When the etch step (*O)Si(OH)3 + H2O(g) → *OH + Si(OH)4(g) (H2O breaking the last Si-O back bond, with a neighbouring group of the surface as the proton's relay; once the site has reacted with 1 H2O) on OH-terminated α-quartz SiO2(0001) (geminal silanols, 9.7 OH/nm²) (simulation box with 1.44 nm² in-plane area) is calculated with r²SCAN+rVV10 (remark: charges from the smooth valence density), the atoms-in-molecules charge on the reacting silicon atom in the transition structure is 3.23 e.
We ran scalar-relativistic r²SCAN on the Sc + Kr system (two neutral atoms in free space) (lowest electronic state located, positive if the negative end points away from Kr) and found that its dipole moment function μ(R) at R = 3.25 Å is 1.65 D and its dipole moment function μ(R) at R = 3.5 Å is 1.19 D.
When the aqueous cleavage of the Si-Si bond of Si(SiH3)(CH3)(OH)-SiH3 (a cluster model of silicon with carbon) by HF (3 further explicit waters, etchant at 1 mol/L, associative path) is calculated with DLPNO-CCSD(T)/CBS//B3LYP-D4 plus ωB97M-V/SMD solvation (remark: this method missed its lab check), the Gibbs free energy of association of the separated reactants into the reactant complex at 25 °C is 22.6 kJ/mol, the ΔG(separated reactants → TS1) for Si-F formation with 2 H transfers at 25 °C is 91.3 kJ/mol, the Gibbs free energy change for forming the intermediate adduct from the separated reactants at 25 °C is 79.1 kJ/mol, the G(TS2) − G(separated reactants) for Si–Si breaking with 2 H transfers at 25 °C is 96.2 kJ/mol and the free energy of the product complex with respect to the isolated reactants at 25 °C is -99.1 kJ/mol.
When an ordered monolayer of the amine C8H19N (R-NH2 → RNH2*, R = octyl) on clean copper (100) surface (2-molecule cell, 4.51 molecules/nm²) is calculated with rev-vdW-DF2 (remark: not every molecule is bonded to the surface), the number of tail bonds in the gauche conformation is 0 per cell, the mean molecule–substrate bond count is 0.5 per molecule and the N_ads–Cu_surf bond distance is 2.09 Å.